Computed values

Formula & Space group & System & Method & Remark & Result \\
\hline
GaTaV & Imma & - & r²SCAN+SOC & - & volume 15.1 Å³ per atom \\
In$_5$Sr & F$\bar{4}$3m & Cd atom occupying an In lattice site (Cd$_{In}$) (6-fold site), 1 of 20 replaced & r2SCAN & doubtful: the k-mesh, or the interpolation on it, may be too coarse & mean distance from the doped site to its 6 nearest neighbours 3.012 Å \\
MgZnSi2O6 & C2/c & (001) surface, 5.0 Å film & r2SCAN & - & calculated band gap 3.58 eV \\
CuZnOS & P3m1 & (11-20) surface, 10.0 Å film & r2SCAN & doubtful: it includes the strain energy of another functional's geometry & surface energy 0.57 J/m² \\